Computed values

| formula | space group | theory | result |
|---|---|---|---|
| FrRb2Au3Sb2 | R-3m | r²SCAN+rVV10 | average Bader charge of Fr 0.74 e; average Bader charge of Rb 0.76 e; average Bader charge of Au -0.53 e; average Bader charge of Sb -0.33 e |
| NaSn(AsO4)(CO3) | P21 | DFT-r2SCAN | average Bader charge of Na 0.92 e; average Bader charge of Sn 2.65 e; average Bader charge of C 2.30 e; average Bader charge of As 2.90 e; average Bader charge of O -1.25 e |
| C₁₀H₁₄LiN₅O₃ | P1̄, triclinic | r²SCAN+rVV10 | average Bader charge of Li 0.90 e; average Bader charge of C 0.60 e; average Bader charge of O -1.15 e; average Bader charge of N -0.80 e; average Bader charge of H 0.04 e |
| V₃Co₅ | Cmmm, orthorhombic | DFT-r2SCAN | average Bader charge of V 1.03 e; average Bader charge of Co -0.62 e |